Compound	Case	Theory	Remark	Initial-state Zn 1s binding-energy shift (relative to its element's mean in the defect-free film) [eV]	Initial-state Zn 1s binding-energy shift (relative to the same atom without the defect) [eV]
amorphous InGaZnO4	Zn atom (bonded to 4 O; 3.18 Å from the defect) at an O vacancy holding one H (charge +1; as H on metal; the missing O was bonded to 2 In, 1 Ga and 1 Zn; nearest metals In at 2.0 Å, Zn at 2.1 Å, Ga at 2.2 Å, In at 2.8 Å and Zn at 3.2 Å)	r2SCAN meta-GGA	not checked against measurements; a learned potential made the glass; without the cell's charged background, about 0.2 eV higher per unit of positive charge; with the core hole its sign may differ	0.06	0.14